First-principles data

Crystal, Symmetry, System, Theory, Remark, Result
ordered Hf0.5Zr0.5O2, P-1, "point defect La_Zr, ordered phase of the alloy", DD-RSH-CAM, -, displacement of the La atom from the lattice site (charge +1) 0.14 Å
O vacancy with 2 added H atoms near the amorphous HfO2/amorphous SiO2 interface, -, 2.0 angstroms inside the HfO2 (amorphous) from interface 1, HISS, one site in one model; the same calculation in HSE06 missed its lab check, transition level above valence band of amorphous HfO2 (+2/0) 4.29 eV